Li₂HPSe₄ (space group P1); PBEsol+D3(BJ) (remark: doubtful: it includes the strain energy of another functional's geometry); enthalpy of formation: -0.4 eV/atom
C16H10ZnN4S4 (space group C2); r2SCAN+D3(BJ) (remark: doubtful: it includes the strain energy of another functional's geometry); enthalpy of formation: 0.0 eV/atom
ordered In₀.₈₇₅Al₀.₁₂₅N (space group Amm2); vdW-DF3-opt1 (remark: doubtful: it includes the strain energy of another functional's geometry); enthalpy of formation: -0.2 eV/atom
In₃GaP₄O₁₆ (space group C2); PBEsol; enthalpy of formation: -1.9 eV/atom
Hf₈Zn (space group I4/mmm); PET-OMat-S (machine-learned potential); enthalpy of formation: 0.0 eV/atom
W₃BC₃ (space group Imm2); r2SCAN+SOC (remark: doubtful: it includes the strain energy of another functional's geometry); enthalpy of formation: 0.8 eV/atom
TaIr₃Al₂ (space group P4/mmm); LDA (remark: doubtful: it includes the strain energy of another functional's geometry); enthalpy of formation: -0.9 eV/atom
Zr₄B₂SbS (space group P6̄m2); HSE06; enthalpy of formation: -1.1 eV/atom
Li₄Bi₂Al₂Se₃S₅ (space group P1); PBEsol; enthalpy of formation: -0.9 eV/atom
Ta₃Sc₂S₆ (space group R32); HSE06; enthalpy of formation: -1.4 eV/atom
CdPb₄S₄Se (space group R3m); HSE06; enthalpy of formation: -0.6 eV/atom
Y₈C₂BiP₃ (space group Amm2); BEEF-vdW (remark: doubtful: it includes the strain energy of another functional's geometry); enthalpy of formation: -0.8 eV/atom